Q: What does r2SCAN+rVV10 give for Co2FeAl(111)/MoSe2(0001)?
A: The minimum interfacial distance is 2.37 Å and the interface dipole potential step ΔV is -0.47 eV.

Q: What does r2SCAN+rVV10 give for LaPb3(100)/Bi2MgO6(100)?
A: The minimum interfacial distance is 2.19 Å and the interface dipole potential step ΔV is -3.38 eV.

Q: What does r2SCAN+rVV10 give for Ta(110)/CuGaS2(101)?
A: The minimum interfacial distance is 2.39 Å and the interface dipole potential step ΔV is -0.10 eV.

Task: estimate the r2SCAN+rVV10 result for PtCoO2(01-12)/TiO2(100) (P4_2/mnm).
Answer: minimum interfacial distance 1.82 Å and interface dipole potential step ΔV -0.43 eV

Task: estimate the r2SCAN+rVV10 result for Y2C(0001)/HfSiO4(100).
Answer: minimum interfacial distance 2.36 Å and interface dipole potential step ΔV 0.24 eV

Task: estimate the r2SCAN+rVV10 result for I4/m Hf5Te4(110) on I-42d SiO2(100).
Answer: minimum interfacial distance 1.96 Å

Task: estimate the r2SCAN+rVV10 result for Hf3Ge(100)/CaWO4(001).
Answer: minimum interfacial distance 2.05 Å and interface dipole potential step ΔV 0.17 eV

Task: estimate the r2SCAN+rVV10 result for Ti3AlN(110)/tetragonal PbTiO3(100).
Answer: minimum interfacial distance 1.98 Å and interface dipole potential step ΔV -0.10 eV